Within r2SCAN+rVV10, Cs₂AgPuI₆ [C2/m] is found to have a shortest Ag–I distance of 3.01 angstrom, a shortest Pu–I distance of 3.07 angstrom and a shortest Cs–I distance of 4.06 angstrom. Within r2SCAN, Y₂B₅ [P2₁/c] is found to have a shortest B–B distance of 1.66 angstrom and a shortest Y–B distance of 2.60 angstrom. SrIr₂Al₅ [Immm] was studied in r2SCAN, where its shortest Ir–Al distance equals 2.36 angstrom and its shortest Sr–Ir distance equals 3.41 angstrom. Within r2SCAN+rVV10, K₄N₂Br₃ [C2/c] is found to have a shortest N–N distance of 1.17 angstrom, a shortest K–N distance of 2.77 angstrom and a shortest K–Br distance of 3.15 angstrom.